Computed values

Crystal  Symmetry  System  Theory  Result
Mo5Cr4  I4/mmm, No. 139  -  OFR2  density of states within about 0.4 eV of the Fermi energy 0.761 states/eV per atom
TaVAl6  P4/mmm, No. 123  -  SCAN  density of states within about 0.4 eV of the Fermi energy 0.199 states/eV per atom
Y5Sc4In4  P-1, No. 2  -  DFT-PBEsol  density of states within about 0.4 eV of the Fermi energy 1.119 states/eV per atom
hexagonal MgB2  -  S_{B}, 1 in 48  r2SCAN+SOC  density of states within about 0.4 eV of the Fermi energy 0.198 states/eV per atom
Ta3WRu2  P4/mmm, No. 123  -  MS-B86bl  density of states within about 0.4 eV of the Fermi energy 0.743 states/eV per atom
Ti2AlN  P63/mmc  Mo substituting for Al, 1 in 8  DFT-r2SCAN  density of states within about 0.4 eV of the Fermi energy 0.450 states/eV per atom
Li2CuRhO4  P2/m, No. 10  -  r2SCAN+D3(BJ)  density of states within about 0.4 eV of the Fermi energy 0.344 states/eV per atom; spin polarization near EF -7.21 %; largest local spin magnetic moment μ_spin 0.431 μ_B
Y10In3Sn3  P-62m, No. 189  Zn_{Sn}, 1 in 6  DFT (LDA)  density of states within about 0.4 eV of the Fermi energy 0.991 states/eV per atom
Ca2Pd4InSb3  P-4m2, No. 115  Ca_{Pd}^{0} (site 2 of 3), 30-atom cell  BEEF-vdW  density of states within about 0.4 eV of the Fermi energy 0.447 states/eV per atom
Ta2WTe3S3  Cm, No. 8  -  SG4  density of states within about 0.4 eV of the Fermi energy 0.307 states/eV per atom
Zr2InN MAX phase  -  -  DFT-PBEsol  density of states within about 0.4 eV of the Fermi energy 0.406 states/eV per atom
Co3GaGe2  P6/mmm, No. 191  -  DFT (LDA)  density of states within about 0.4 eV of the Fermi energy 0.984 states/eV per atom; spin polarization near EF -18.85 %; largest local spin magnetic moment μ_spin 0.179 μ_B
Fe5Al8  I-43m  -  BEEF-vdW  density of states within about 0.4 eV of the Fermi energy 0.527 states/eV per atom; spin polarization near EF -52.88 %; largest local spin magnetic moment μ_spin 1.901 μ_B
BaCu2Al3  P6/mmm, No. 191  Ni_{Cu}, 1 in 12  DFT-HSE06  density of states within about 0.4 eV of the Fermi energy 0.311 states/eV per atom
Fe2CoPt2Ni3  P4mm  neutral Ni-on-Pt antisite, 32-atom cell  DFT-PBEsol  density of states within about 0.4 eV of the Fermi energy 0.917 states/eV per atom; spin polarization near EF -52.94 %; total magnetic moment per cell 40.82 μ_B; largest local spin magnetic moment μ_spin 2.987 μ_B
La4RhIn  C2/c, No. 15  Hg_{In}, 1 in 4  DFT-r2SCAN  density of states within about 0.4 eV of the Fermi energy 0.961 states/eV per atom